Computed values

| Compound | Symmetry | Case | Theory | Remark | Result | lab value |
|---|---|---|---|---|---|---|
| orthorhombic tridymite (silicon(IV) oxide) | C222$_{1}$ | - | DFT (PBE) | - | bulk modulus K 23 GPa | SiO2 (amorphous, fused silica): bulk modulus 37 GPa (approximate value) |
| barringerite (diiron phosphide) | - | - | DFT (PBEsol) | - | ρ 7.377 g/cm^3; average distance from each atom to its closest neighbor 2.229 Å; lattice parameter a 5.716 Å; c-axis lattice parameter 3.405 Å; average first-shell bond length around the Fe site 2.462 Å | density 6.91 g/cm³ (barringerite, hexagonal), a = 5.865, c = 3.456 Å (Fe2P type) |
| NbO$_{2}$ (niobium(IV) oxide) | I4$_{1}$/amd | +1% axial strain in the [110] direction | DFT (PBEsol) | - | computed band gap 0.00 eV | unstrained NbO2 (I41/a): band gap 0.88 eV |
| theta-CuGa$_{2}$ | - | biaxially strained by -1.5% in the (001) plane | DFT (PBEsol) | - | lattice parameter a 2.767 Å; c-axis lattice parameter 5.781 Å; ρ 7.618 g/cm^3; average distance from each atom to its closest neighbor 2.504 Å; shortest Ga–neighbor distance in the first coordination shell 2.476 Å; longest Ga bond length in the first coordination shell 2.767 Å | unstrained CuGa2 (tetragonal, P4/mmm): a = 2.83, c = 5.84 Å (3-atom cell) |
| ordered Ge$_{0.5}$Si$_{0.5}$O$_{2}$ | C2 | +1.5% axial strain in the [001] direction | r2SCAN meta-GGA | - | electron effective mass 0.60 m_e | - |
| GeSi$_{2}$C$_{2}$ | R3m | - | r2SCAN+rVV10 | - | average volume per atom 12.6 Å³ per atom | - |
| Sr$_{2}$PdAu$_{3}$Ge$_{4}$ | C222 | - | r2SCAN meta-GGA | - | electronic density of states near the Fermi level (within about 0.4 eV) 0.374 states/eV per atom | - |
| hexagonal lanthanum(III) oxide | P-3m1 | biaxially strained by +2.25% in the (0001) plane | DFT (PBEsol) | - | frequency of the lowest Γ-point optical mode (negative values denote imaginary frequencies) 103.8 cm^-1; one-third of the trace of the high-frequency dielectric tensor 4.909; static refractive index n(0) averaged over directions 2.216; n$_{e}$ − n$_{o}$ 0.007 | unstrained La2O3 (P-3m1): electronic permittivity 4 (refractive index squared), refractive index 2.03 (at 589 nm) |
| LiAgB$_{2}$Si$_{2}$ | P-3m1 | - | DFT (PBEsol) | - | enthalpy of formation 0.15 eV atom⁻¹ | - |
| Ba$_{4}$Bi$_{3}$ | I-43d | biaxially strained by -1.5% in the (111) plane | DFT (PBEsol) | - | strain energy per atom 2.784 meV/atom; ⟨σ$_{∥}$⟩ (tension positive) -0.675 GPa | - |
| Cd$_{2}$PI | R3m | +3% [1-100] uniaxial strain, lateral dimensions fixed | DFT (PBEsol) | - | strain energy per atom 5.433 meV/atom; uniaxial stress (+ tensile, − compressive) 1.975 GPa | - |
| 2H-Si$_{0.5}$Ge$_{0.5}$ | - | - | r2SCAN meta-GGA | - | computed band gap 0.67 eV | Si0.5Ge0.5 (alloy, amorphous): optical gap 1.43 eV (film, hydrogenated a-Si,Ge:H, about 50 at.% Ge, magnetron sputtered, Tauc plot) |
| Bi2TiAlO6 | Amm2 | -1% uniaxial strain along [010] | SevenNet-0 (machine-learned potential) | - | average volume per atom 12.3 Å³ per atom | - |
| MgZrO$_{3}$ (magnesium zirconium trioxide) | Cm | biaxially strained by -1.2% in the (001) plane | GLLB-SC | - | hole conductivity effective mass (directional harmonic mean) 1.683 m_e | - |
| TiReGe | P-62m | +2% uniaxial strain along [11-20], other dimensions held | r2SCAN meta-GGA | - | average distance from each atom to its closest neighbor 2.566 Å; shortest Re–neighbor distance in the first coordination shell 2.472 Å; longest Re bond length in the first coordination shell 2.603 Å | - |
| MgZr$_{2}$O$_{5}$ | Cmcm | - | SevenNet-l3i5 (machine-learned potential) | - | average volume per atom 14.0 Å³ per atom | - |
| Sr3Ni2O5 | Immm | +2.4% biaxial strain in the (100) plane, other dimensions held | vdW-DF2 | - | electronic density of states near the Fermi level (within about 0.2 eV) 0.515 states/eV per atom; DOS spin polarization near E$_{F}$ -62.91 %; largest local spin magnetic moment μ$_{spin}$ 0.680 μ_B | - |
| Ru$_{4}$Pb$_{3}$Si | R3 | - | PET-MAD-S 1.6 (machine-learned potential) | without LO-TO splitting | highest optical phonon frequency at Γ 379 cm^-1 | - |
| BaInBi | P6$_{3}$/mmc | - | MACE-MPA-0 (machine-learned potential) | - | bulk modulus K 25 GPa | - |
| Ge (germanium) | - | - | GFN1-xTB (tight binding) | - | shear modulus (VRH average) 32.40 GPa; VRH-averaged elastic modulus E 84.09 GPa; elastic constant C$_{11}$ 103.5 GPa; elastic constant C$_{12}$ 52.16 GPa; elastic constant C$_{44}$ 37.85 GPa; Poisson's ratio (Hill) 0.298 | shear modulus 53 GPa, Young's modulus 128 GPa, C11 129 GPa (single crystal, 300 K), C12 48.23 GPa (single crystal, 298 K), C44 67.7 GPa (diamond, single crystal, 300 K), Poisson's ratio 0.279 |
| PbFe$_{2}$SnO$_{6}$ | R3 | -0.8% axial strain in the [0001] direction | DFT (PBEsol) | - | mean lateral strain ε$_{lat}$ 0.182 % | - |
| Ge$_{2}$HfZrO$_{6}$ | R3m | - | SevenNet-0 (machine-learned potential) | - | average volume per atom 14.6 Å³ per atom | - |
| Zr3TiSe8 | Pmm2 | - | DFT (PBE) | doubtful: the gap is so narrow that the bands may be inverted | electron effective mass 1.17 m_e | - |
| Ga$_{2}$AlP$_{3}$ | I-4m2 | +0.5% axial strain in the [100] direction | DFT (PBEsol) | - | strain energy per atom 0.184 meV/atom; uniaxial stress (+ tensile, − compressive) 0.659 GPa | - |